Calculated properties

DFT-PBEsol run on CaLa2SiO6 (space group R-3) finished: wavenumber of the lowest-lying optical phonon at the Brillouin zone centre (negative if imaginary) = 87.33 cm⁻¹, average high-frequency dielectric constant = 4.701, directionally averaged long-wavelength refractive index = 2.168, optical anisotropy Δn (n_e − n_o) = -0.061
MACE-MPA-0 (machine-learned potential) run on hexagonal Ti₃Ru₂Ga₃ (space group P6̄2m) finished: wavenumber of the lowest-lying optical phonon at the Brillouin zone centre (negative if imaginary) = 83.95 cm⁻¹
PET-OMAD-S+D3(BJ) (machine-learned potential) run on C4H7BrINS2 (space group Cc), at 3 GPa finished: wavenumber of the lowest-lying optical phonon at the Brillouin zone centre (negative if imaginary) = -92.66 cm⁻¹
DFT-r2SCAN run on BaSi2 (space group P4332) finished: wavenumber of the lowest-lying optical phonon at the Brillouin zone centre (negative if imaginary) = 58.57 cm⁻¹
DFT-PBEsol run on LaTiP2 (space group R-3m) finished: wavenumber of the lowest-lying optical phonon at the Brillouin zone centre (negative if imaginary) = 143.3 cm⁻¹
SevenNet-l3i5 (machine-learned potential) run on tetragonal GeBi₂S₄ (space group I4̄m2) finished: wavenumber of the lowest-lying optical phonon at the Brillouin zone centre (negative if imaginary) = -159.2 cm⁻¹
PET-MAD-S 1.6 (machine-learned potential) run on Hf2NbB4 (space group Immm) finished: wavenumber of the lowest-lying optical phonon at the Brillouin zone centre (negative if imaginary) = 139.5 cm⁻¹
SevenNet-0 (machine-learned potential) run on trigonal Al₄B₂As₅Sb (space group P3m1) finished: wavenumber of the lowest-lying optical phonon at the Brillouin zone centre (negative if imaginary) = 33.74 cm⁻¹
SevenNet-l3i5 (machine-learned potential) run on orthorhombic CdPb₄SeTe₄ (space group Imm2) finished: wavenumber of the lowest-lying optical phonon at the Brillouin zone centre (negative if imaginary) = 18.73 cm⁻¹
PET-OMat-S (machine-learned potential) run on monoclinic ZnAlGaSe₂Te₂ (space group C2) finished: wavenumber of the lowest-lying optical phonon at the Brillouin zone centre (negative if imaginary) = 62.71 cm⁻¹
DFT-PBEsol run on cubic Zr₂Pt₆B (space group Fm3̄m) finished: wavenumber of the lowest-lying optical phonon at the Brillouin zone centre (negative if imaginary) = 52.42 cm⁻¹
DFT-PBEsol run on orthorhombic Lu₃Si₇ (space group Cmmm) finished: wavenumber of the lowest-lying optical phonon at the Brillouin zone centre (negative if imaginary) = 68.00 cm⁻¹
PET-MAD-S 1.6 (machine-learned potential) run on Pb6Ge4Se4TeS5 (space group Pm) finished: wavenumber of the lowest-lying optical phonon at the Brillouin zone centre (negative if imaginary) = -44.47 cm⁻¹
DFT-PBEsol run on rhombohedral MgIrF₆ (space group R3̄) finished: wavenumber of the lowest-lying optical phonon at the Brillouin zone centre (negative if imaginary) = 107.9 cm⁻¹
SevenNet-l3i5 (machine-learned potential) run on orthorhombic V₄Pd (space group Fmmm) finished: wavenumber of the lowest-lying optical phonon at the Brillouin zone centre (negative if imaginary) = 49.05 cm⁻¹
PET-OMat-S (machine-learned potential) run on BaBe2NiB2O6F2 (space group P-3) finished: wavenumber of the lowest-lying optical phonon at the Brillouin zone centre (negative if imaginary) = 97.42 cm⁻¹
PET-OMat-S (machine-learned potential) run on NaTl2TaSe4 (space group I-42m) finished: wavenumber of the lowest-lying optical phonon at the Brillouin zone centre (negative if imaginary) = 18.42 cm⁻¹
MACE-MPA-0 (machine-learned potential) run on tetragonal Ta₈CoPd₃ (space group P4/mmm) finished: wavenumber of the lowest-lying optical phonon at the Brillouin zone centre (negative if imaginary) = 23.83 cm⁻¹
SevenNet-0 (machine-learned potential) run on Zr2Nb4FeAs2 (space group Amm2) finished: wavenumber of the lowest-lying optical phonon at the Brillouin zone centre (negative if imaginary) = 72.62 cm⁻¹
EAM (force field) run on Ti6TaAl5 (space group Cmmm) finished: wavenumber of the lowest-lying optical phonon at the Brillouin zone centre (negative if imaginary) = 14.99 cm⁻¹
rVV10 run on trigonal TaZrSTe₃ (space group P3m1) finished: wavenumber of the lowest-lying optical phonon at the Brillouin zone centre (negative if imaginary) = 22.78 cm⁻¹
DFT-PBEsol run on orthorhombic Mg₄La₂PtCd (space group Amm2) finished: wavenumber of the lowest-lying optical phonon at the Brillouin zone centre (negative if imaginary) = 60.13 cm⁻¹
DFT-PBEsol run on CsCdN3O6 (space group R3) finished: wavenumber of the lowest-lying optical phonon at the Brillouin zone centre (negative if imaginary) = 59.58 cm⁻¹, average high-frequency dielectric constant = 3.128, directionally averaged long-wavelength refractive index = 1.769, optical anisotropy Δn (n_e − n_o) = -0.004
DFT-r2SCAN run on orthorhombic KInTe (space group Cmcm) finished: wavenumber of the lowest-lying optical phonon at the Brillouin zone centre (negative if imaginary) = 38.77 cm⁻¹